Q: What does r2SCAN give for an arsenic–indium divacancy in CuAu-type In0.5Ga0.5As (ordered model with indium and gallium on alternate (001) planes (actual alloy mostly disordered), defect charge 0) (remark: such values missed their lab check; one k-point can split like atoms by about 0.3 eV)?
A: The initial-state As 3d BE shift vs. pristine bulk (one atom, 2.8 Å from defect center) is -0.53 eV, the As 3d core-electron binding energy shift ΔCEBE referenced to defect-free bulk (initial-state model, mean of 2 atoms at a distance of 3.0 Å from the defect centre) is -0.60 eV, the As 3d core-electron binding energy shift ΔCEBE referenced to defect-free bulk (initial-state model, mean of 2 atoms at a distance of 4.2 Å from the defect centre) is 0.17 eV, the As 3d core-electron binding energy shift ΔCEBE referenced to defect-free bulk (initial-state model, mean of 2 atoms at a distance of 5.1 Å from the defect centre) is 0.31 eV and the initial-state As 3d BE shift vs. pristine bulk (one atom, 5.2 Å from defect center) is 0.36 eV.